We ran rev-vdW-DF2 on the reaction Al(acac)(CH3)* → Al(CH3)* + acac* on Rh(100) (acac: acetylacetonate) and found that its r(Al···O) of the scissile bond in the transition structure is 3.57 Å, its magnitude of the TS imaginary frequency with the slab atoms held fixed is 80 cm⁻¹, its transition-state net Bader charge of the adsorbate is 0.46 e and its ZPE(TS) − ZPE(reactant state) is -0.04 eV.
When the reaction Al(dmap)I* → AlI* + dmap* on Al-terminated Ni2Al3(10-11) (dmap: 1-dimethylamino-2-propoxide) is calculated with rev-vdW-DF2 (remark: DFT didn't follow the whole path), the r(Al···O) of the scissile bond in the transition structure is 1.88 Å, the magnitude of the TS imaginary frequency with the slab atoms held fixed is 58 cm⁻¹, the transition-state net Bader charge of the adsorbate is -0.82 e and the ZPE(TS) − ZPE(reactant state) is -0.05 eV.